Task: estimate the HISS result for interstitial H near the interface of SiO2 on relaxed Si0.75Ge0.25(001) (0.2 Å into Si0.75Ge0.25 from interface 1, Si coordination 2 (charge +1) and 1 (charge -1)) (remark: one site in one model; a metastable level in HSE06; the same calculation in HSE06 missed its lab check).
Answer: (+1/0) charge transition level above the VBM of Si0.75Ge0.25 1.09 eV